DFT results

Sr8RuIr3 [Pm-3m]
functional: DFT (r2SCAN)
DOS within ~0.4 eV of E_F: 0.724 states/eV per atom
highest Γ-point phonon frequency of the simulation cell: 152.2 cm-1

YC₂ [Cmmm]
functional: BEEF-vdW
remark: doubtful: the cells may differ in a second way, such as a distortion that only some of them made, so their differences needn't come from the stated change
DOS within ~0.4 eV of E_F: 0.317 states/eV per atom